First-principles data

| Crystal | Symmetry | Case | Functional | Remark | Result |
|---|---|---|---|---|---|
| ZrFe5B2 | Immm | no spin | HISS | doubtful: it includes the strain energy of another functional's geometry | ΔE relative to the FM-initialized calculation 1869 meV per Fe atom |
| K3Na2Br5 | I4/mmm | - | DFT-PBEsol | - | ΔE_f -1.75 eV atom⁻¹ |
| In5GaSb6 | C222 | +3% biaxial strain in the (010) plane | rMS-RPBEl | - | cell volume per atom 35.7 Å³ per atom |
| NbCo3Al2 | P4/mmm | - | DFT-HSE06 | - | calculated energy band gap 0.00 eV |
| vanadium dioxide(R) | - | +0.75% shear deformation between [110] and [001] | DFT-r2SCAN | - | DOS near E_F (about ±0.2 eV) 0.458 states/eV per atom; near-E_F spin polarization 100 %; largest on-site spin moment 1.118 μB; total energy per atom referenced to zero strain 0.222 meV/atom; shearing stress 0.976 GPa |
| La3B2C2N2 | C2/m | -1% (100) biaxial strain | DFT-PBEsol | - | cell volume per atom 15.1 Å³ per atom |
| TiCo5As | P4/mmm | - | PET-OMat-S (machine-learned potential) | - | compression modulus 161 GPa |
| Y2Ni4AlSi3 | P-4m2 | -1.6% (001) biaxial strain | DFT-r2SCAN | - | strain component in the direction normal to (001) 1.762 % |
| aluminum diboride | P6/mmm | uniaxial [11-20] strain of +3% | DFT-PBEsol | - | cell volume per atom 8.7 Å³ per atom |
| Pd3Si4 | C2/m | - | SevenNet-0 (machine-learned potential) | - | cell volume per atom 16.2 Å³ per atom |
| LaScO2Se | Cmcm | uniaxial [100] strain of +2.4% | MACE-MPA-0 (machine-learned potential) | - | cell volume per atom 18.5 Å³ per atom |
| Pb2SnS3 | Amm2 | -1.5% [001] uniaxial strain, lateral dimensions fixed | r2SCAN+rVV10 | - | hole effective mass (harmonic mean over directions) 0.225 m0; total energy per atom referenced to zero strain 1.207 meV/atom; stress along the uniaxial loading direction (positive for tension) -0.986 GPa |
| Co2Cu7 | P-31m | - | DFT-HSE06 | - | cell volume per atom 12.2 Å³ per atom |
| MnZn | P4/mmm | up-up-down spin configuration | DFT-r2SCAN | doubtful | E − E(FM start) 106.1 meV per Mn atom |
| FeSn4 | P4/mcc | +1.5% (001) biaxial strain | DFT-PBEsol | - | strain component in the direction normal to (001) -1.358 % |
| CdSiBr6 | R-3 | - | PET-MAD-S 1.6 (machine-learned potential) | - | elastic constant C44 12.50 GPa; ν_VRH 0.292; polycrystalline longitudinal sound velocity 3.137 km s⁻¹; aggregate shear-wave velocity V_S 1.701 km s⁻¹; θ_D from the mean sound velocity 188.2 K |